A Ga atom (bonded to 5 O; to 4 O without the defect; 2.79 Å from the defect) at an O vacancy (charge +2; the missing O was bonded to 3 Ga; nearest metals Ga at 1.5 Å, Ga at 2.0 Å, Ga at 2.8 Å, Ga at 3.0 Å and Ga at 3.4 Å) in amorphous Ga-Zn oxide (Ga:Zn = 5:1) was studied in LAK on r²SCAN geometries (remark: such values missed their lab check; a learned potential made the glass), where its quadrupole coupling C_Q of ⁷¹Ga equals -14.4 MHz.
Within HSE06 on r²SCAN geometries, a Ga atom (bonded to 4 O; to 5 O without the defect; 2.29 Å from the defect) at an O vacancy (charge +2; the missing O was bonded to 3 Ga; nearest metals Ga at 2.3 Å, Ga at 2.3 Å, Ga at 2.5 Å, Ga at 3.1 Å and Ga at 3.1 Å) in Ga2O3 with an amorphous structure (remark: such values missed their lab check; a learned potential made the glass) is found to have a quadrupole coupling C_Q of ⁷¹Ga of 31.2 MHz.
Within DFT-r2SCAN, a Ga atom (bonded to 4 O at 1.87 to 1.90 Å) in amorphous In-Ga mixed oxide with a molar In-to-Ga ratio of 1:5 (defect-free, melt-quenched sample 4) (remark: such values missed their lab check; a learned potential made the glass) is found to have a quadrupole coupling C_Q of ⁷¹Ga of -17.0 MHz and a field-gradient asymmetry η of 0.76.
Within DFT-r2SCAN, a Ga atom (bonded to 4 O at 1.81 to 1.94 Å) (the lower in coupling of 2 such) in amorphous Ga-Zn mixed oxide with a molar Ga-to-Zn ratio of 2:1 (defect-free, melt-quenched sample 7) (remark: such values missed their lab check; a learned potential made the glass) is found to have a quadrupole coupling C_Q of ⁷¹Ga of 18.4 MHz and a field-gradient asymmetry η of 0.53.